ZrNb2CN2 [No. 156] was studied in PET-OMAD-S (machine-learned potential), where its lowest zone-center optical phonon frequency (negative if imaginary) equals 113.8 cm^-1.
Cs4CrPtF12 [No. 166] was studied in PET-OMat-S (machine-learned potential), where its lowest zone-center optical phonon frequency (negative if imaginary) equals 26.39 cm^-1.
Ba2HgGa2O6 [No. 166] was studied in MACE-MPA-0 (machine-learned potential), where its lowest zone-center optical phonon frequency (negative if imaginary) equals -132.9 cm^-1.
rock-salt BaSe [Fm-3m] (+1.6% biaxial strain in the (001) plane) was studied in MACE-MPA-0 (machine-learned potential), where its lowest zone-center optical phonon frequency (negative if imaginary) equals 91.65 cm^-1.
Within EAM (force field), B2 MgAg [Pm-3m] (-1.5% biaxial strain in the (001) plane) is found to have a lowest zone-center optical phonon frequency (negative if imaginary) of 229.8 cm^-1.
cubic ScN (under biaxial strain of -1.5% in the (001) plane) was studied in DFT-PBE, where its lowest zone-center optical phonon frequency (negative if imaginary) equals 243.4 cm^-1.
InGaSe3 [P63/mmc] was studied in SevenNet-0 (machine-learned potential), where its lowest zone-center optical phonon frequency (negative if imaginary) equals -79.63 cm^-1.
Ba3RhVO7 [No. 107] was studied in MACE-MPA-0 (machine-learned potential), where its lowest zone-center optical phonon frequency (negative if imaginary) equals -249.6 cm^-1.
Sb2STe2 [No. 160] was studied in PBE+D3, where its lowest zone-center optical phonon frequency (negative if imaginary) equals 50.47 cm^-1.
Within PET-OMAD-S (machine-learned potential), Li6ZnO4 [No. 137] is found to have a lowest zone-center optical phonon frequency (negative if imaginary) of 133.4 cm^-1.
double perovskite Ba2ScNbO6 [Fm-3m] was studied in DFT-PBE, where its lowest zone-center optical phonon frequency (negative if imaginary) equals 88.41 cm^-1, its average ε∞ equals 5.183, its long-wavelength index of refraction (isotropic average) equals 2.277 and its extraordinary minus ordinary refractive index equals 0.000.
VTaO4 [No. 115] was studied in SevenNet-l3i5 (machine-learned potential), where its lowest zone-center optical phonon frequency (negative if imaginary) equals -111.0 cm^-1.
Within DFT-PBE, Ag2AlBZrO6 [No. 160] is found to have a lowest zone-center optical phonon frequency (negative if imaginary) of -223.4 cm^-1.
Within SevenNet-l3i5 (machine-learned potential), CoAu2InBi [No. 156] is found to have a lowest zone-center optical phonon frequency (negative if imaginary) of 33.38 cm^-1.
Al2CS [No. 156] was studied in PET-OMAD-S (machine-learned potential), where its lowest zone-center optical phonon frequency (negative if imaginary) equals 152.2 cm^-1.
ordered Mg0.75Zn0.25S [No. 221] was studied in DFT-PBE, where its lowest zone-center optical phonon frequency (negative if imaginary) equals 45.57 cm^-1.